First-principles data

cubic Laves phase TiCr<sub>2</sub>, dilute Ag solute / r2SCAN / solution energy of Ag on the Ti site: 2.57 eV / Ti-site substitutional solution enthalpy of Ag at solute saturation: 2.71 eV / volume change per Ag atom substituting for Ti: 0.0 Å3
Ti<sub>8</sub>CN<sub>4</sub> (P-4m2), dilute Ag solute / PBEsol / solution energy of Ag on the Ti site: 2.48 eV / Ti-site substitutional solution enthalpy of Ag at solute saturation: 2.48 eV / volume change per Ag atom substituting for Ti: 3.0 Å3